Simulation summary

| Crystal | System | Functional | Remark | NQCC C_Q for ¹⁷O [MHz] | EFG tensor asymmetry |
|---|---|---|---|---|---|
| amorphous Ga-Zn-O with Ga:Zn = 5:1 | O atom (bonded to 2 Ga and 1 Zn at 1.85 to 2.02 Å), sample 8, generated by quenching, no defect introduced | DFT-r2SCAN | such values missed their lab check; a learned potential made the glass | 5.55 | 0.34 |